Calculated properties

interstitial H near the interface of GeO2 on Ge(111), 2.9 Å into the Ge from interface 1, bonded to 1 Ge at charge +1, bonded to 1 Ge at charge -1; HISS (remark: one site in one model; a metastable level in HSE06; its depth differs with its charge; the same calculation in HSE06 missed its lab check); ε(+1/-1) − E_VBM, Ge 0.51 eV